First-principles data

When Na at the B position in zinc-blende BP (F-43m, no. 216) is calculated with HSE06, the distance between Na and its nearest neighbor P in the +2 charge state is 2.34 Å, the magnitude of the Na displacement from its lattice site for defect charge +2 is 0.75 Å, the distance between Na and its nearest neighbor P in the +1 charge state is 2.31 Å, the magnitude of the Na displacement from its lattice site for defect charge +1 is 0.71 Å, the distance between Na and its nearest neighbor P in the 0 charge state is 2.31 Å and the magnitude of the Na displacement from its lattice site for defect charge 0 is 0.75 Å.

We ran HSE06 on Na at the Ga position in GaP and found that its distance between Na and its nearest neighbor P in the -2 charge state is 2.49 Å and its magnitude of the Na displacement from its lattice site for defect charge -2 is 0.07 Å.